Task: estimate the r2SCAN meta-GGA result for P substituting for S (site 3 of 3) in BaAu2SiS3Se [P1] (8.33% P).
Answer: unit-cell edge length a 6.460 Å, lattice parameter b 6.476 Å, lattice constant c 6.468 Å, average of the 2 shortest interatomic distances from the doping site 2.270 Å and relative change in volume per atom -1.596 %

Task: estimate the DFT (PBEsol) result for ordered AlAs₀.₃P₀.₅Sb₀.₂ [Pm].
Answer: heat of formation -0.25 eV per atom

Task: estimate the r2SCAN meta-GGA result for lead substituting for germanium (Pb_{Ge}) in GeCu₂O₄ [C2/c] (1 in 4).
Answer: substitutional energy 2.84 eV

Task: estimate the rVV10 result for a sheet of Sn₄ZrS₁₀ [C2/m] (1 layer).
Answer: cleavage energy 0.35 J/m²

Q: What does DFT (PBEsol) give for carbon substituting for phosphorus (C_{P}) in SnPt₂LaP [Cmme] (1 in 6)?
A: The mean density of states in a window of roughly ±0.4 eV centred on E_F is 0.480 states/eV per atom.

Task: estimate the r2SCAN+rVV10 result for Co substituting for Ru in Ba3Ru2NiO9 [P-3m1] (1 in 4) (remark: not the ground state).
Answer: substitutional energy 1.89 eV

Task: estimate the DFT (PBEsol) result for chromium substituting for manganese (Cr_{Mn}) (site 1 of 3) in Mn₅Li₇O₁₂ [P2/m] (1 in 10).
Answer: substitutional energy -0.67 eV

Q: What does DFT (PBEsol) give for AgLi₂AsSe₃S [Cm]?
A: The directionally averaged hole effective mass (harmonic mean) is 1.238 m0, the isotropic shear modulus μ (Hill approximation) is 9.97 GPa, the Young's modulus (Voigt–Reuss–Hill average) is 27.22 GPa, the highest Γ-point phonon frequency of the simulation cell is 424.4 cm^-1, the ΔE_mix vs. I4̄2m Li₂AgAsS₄ and I4̄2m Li₂AgAsSe₄ is -0.730 meV per atom and the ν_VRH is 0.365.

Q: What does DFT (PBEsol) give for Zn₂HgSeTe₂ [Cm]?
A: The bulk elastic modulus is 50 GPa.

Q: What does DFT-LDA give for Sn2Ge5Si [Pm]?
A: The mean density of states in a window of roughly ±0.4 eV centred on E_F is 0.064 states/eV per atom.

Task: estimate the SOGGA result for a (10-10) film of MgY3N (about 8 Å thick ({211} on the underlying cubic axes), with Lu for the outermost Y).
Answer: vacuum work function 3.02 eV

Task: estimate the HSE06 hybrid DFT result for the (100) surface of LiAuS2 [C2/m] (10.1 Å film).
Answer: valence band maximum below the vacuum level 6.53 eV

Q: What does vdW-DF-cx give for CoY₃Te(010) [P2₁/m] (5.8 Å film)?
A: The mean density of states in a window of roughly ±0.2 eV centred on E_F is 0.971 states/eV per atom.

Task: estimate the BEEF-vdW result for ordered Cd₀.₇₅Hg₀.₂₅S₀.₅Te₀.₅(112̄0) [P3m1] (10.9 Å film).
Answer: valence band maximum below the vacuum level 5.46 eV

Task: estimate the r2SCAN meta-GGA result for ordered In₀.₅Ga₀.₅As₀.₂₅Sb₀.₇₅(112̄0) [P3m1] (8.8 Å film).
Answer: avg. NN distance r_NN 2.634 Å, extent of the slab's atomic coordinates along the surface normal 7.684 Å and minimum distance between any two atoms 2.440 Å

Task: estimate the HSE06 hybrid DFT result for the (111) surface of Na2PdH6 [Fm-3m] (16.7 Å film).
Answer: γ_surf 0.17 J/m²